Calculated properties

| formula | space group | method | result |
|---|---|---|---|
| Ni5InAs | P4/mmm | r2SCAN | interband contribution to ε2 at 3 eV 9.7; interband contribution to ε2 at 5 eV 5.8 |
| Al2CoTi | P4/mmm | r2SCAN | interband contribution to ε2 at 0.5 eV 75; interband contribution to ε2 at 0.75 eV 38; interband contribution to ε2 at 1 eV 29; interband contribution to ε2 at 1.25 eV 24; interband contribution to ε2 at 1.5 eV 21; interband contribution to ε2 at 2 eV 16 |